Computed values

* Sr6CTeCl6 (space group P4/mmm, no. 123): r2SCAN V/N 31.5 Å3/atom